First-principles data

YScF$_6$ (space group #225), Zr atom occupying an Y lattice site, substituted fraction x = 1/4
functional: r2SCAN
total spin magnetic moment of the cell: 1 Bohr magnetons
max. atomic spin moment m$_s$: 0.561 Bohr magnetons

2H-zinc sulphide, P atom occupying a S lattice site, substituted fraction x = 1/18
functional: RPBE
remark: doubtful: the moment doesn't fit the electron count, so bands are partly filled on this k-mesh
total spin magnetic moment of the cell: 0.808 Bohr magnetons
max. atomic spin moment m$_s$: 0.125 Bohr magnetons

thoria (space group #62), neutral Th vacancy, calculated in a cell of 24 atoms
functional: PBEsol
total spin magnetic moment of the cell: 3.974 Bohr magnetons
max. atomic spin moment m$_s$: 0.731 Bohr magnetons

cobalt chromite (space group #141), Sb atom occupying a Co lattice site, substituted fraction x = 1/4
functional: r2SCAN
total spin magnetic moment of the cell: 16 Bohr magnetons
max. atomic spin moment m$_s$: 2.951 Bohr magnetons

Ca3PbF8 (space group Pm-3m), O substituting for F, 1 in 16
functional: PBEsol+D3(BJ)
total spin magnetic moment of the cell: 1 Bohr magnetons
max. atomic spin moment m$_s$: 0.446 Bohr magnetons

ordered MoS$_{1.5}$Se$_{0.5}$ (space group #164), neutral Mo vacancy (next to 6 S), calculated in a cell of 36 atoms
functional: LDA
remark: doubtful: the moment doesn't fit the electron count, so bands are partly filled on this k-mesh
total spin magnetic moment of the cell: 1.339 Bohr magnetons
max. atomic spin moment m$_s$: 0.216 Bohr magnetons

Sn2S3Se (space group P2/m), Bi substituting for Se, 1 in 4
functional: PBE+D3
remark: doubtful
total spin magnetic moment of the cell: 0.255 Bohr magnetons
max. atomic spin moment m$_s$: 0.096 Bohr magnetons

Si$_6$Ge$_5$Sn (space group #156), neutral Si vacancy (site 2 of 6), calculated in a cell of 36 atoms
functional: LDA
remark: doubtful
total spin magnetic moment of the cell: 0.190 Bohr magnetons
max. atomic spin moment m$_s$: 0.028 Bohr magnetons

ScYSi$_2$O$_7$ (space group #5), neutral Li interstitial, calculated in a cell of 33 atoms
functional: r2SCAN
total spin magnetic moment of the cell: 1 Bohr magnetons
max. atomic spin moment m$_s$: 0.357 Bohr magnetons

ordered WSe$_{1.75}$Te$_{0.25}$ (space group #6), Bi atom occupying a W lattice site (site 3 of 4), 25% Bi-doped
functional: revPBE
remark: doubtful
total spin magnetic moment of the cell: 0.004 Bohr magnetons
max. atomic spin moment m$_s$: 0.001 Bohr magnetons

GeSi2O6 (space group C2), Sb substituting for Ge, 1 in 4
functional: LDA
total spin magnetic moment of the cell: 1.001 Bohr magnetons
max. atomic spin moment m$_s$: 0.225 Bohr magnetons

rubidium auride (space group #221), Hg atom occupying an Au lattice site, substituted fraction x = 1/16
functional: RPBE
remark: doubtful
total spin magnetic moment of the cell: 0.077 Bohr magnetons
max. atomic spin moment m$_s$: 0.012 Bohr magnetons